When rhombohedral NdOF [R-3m] is calculated with the Bethe-Salpeter equation (on r²SCAN's bands), the Bethe-Salpeter binding energy Eb of the first singlet exciton is 1.096 eV, the energy of the first bright exciton relative to the lowest singlet exciton is 290 meV, the energy difference ΔE between the first non-dark singlet state and the lowest singlet state is 290 meV, the first bright exciton's total oscillator strength is 0.15 per nm³, the oscillator strength of the first bright exciton along its strongest polarization direction is 0.5 per nm³ and the exciton singlet–triplet splitting is 95.5 meV. We ran the Bethe-Salpeter equation (on r²SCAN's bands) on K₂Ag₃S₂I [#166] and found that its Bethe-Salpeter binding energy Eb of the first singlet exciton is 0.415 eV, its energy of the first bright exciton relative to the lowest singlet exciton is 0.000 meV, its energy difference ΔE between the first non-dark singlet state and the lowest singlet state is 0.000 meV, its first bright exciton's total oscillator strength is 1.79 per nm³ and its oscillator strength of the first bright exciton along its strongest polarization direction is 2.7 per nm³. We ran the Bethe-Salpeter equation (on r²SCAN's bands) on TeSeO₄ [#84] and found that its Bethe-Salpeter binding energy Eb of the first singlet exciton is 0.659 eV, its energy of the first bright exciton relative to the lowest singlet exciton is 0.000 meV, its energy difference ΔE between the first non-dark singlet state and the lowest singlet state is 0.000 meV, its first bright exciton's total oscillator strength is 5.14 per nm³, its oscillator strength of the first bright exciton along its strongest polarization direction is 15.4 per nm³ and its exciton singlet–triplet splitting is 508.9 meV. When GeSe2 [Fdd2] is calculated with the Bethe-Salpeter equation (on r²SCAN's bands), the Bethe-Salpeter binding energy Eb of the first singlet exciton is 0.335 eV, the exciton singlet–triplet splitting is 135.8 meV, the oscillator strength of the first bright exciton along its strongest polarization direction is 0.5 per nm³, the first bright exciton's total oscillator strength is 0.18 per nm³, the energy difference ΔE between the first non-dark singlet state and the lowest singlet state is 0.000 meV and the energy of the first bright exciton relative to the lowest singlet exciton is 211 meV.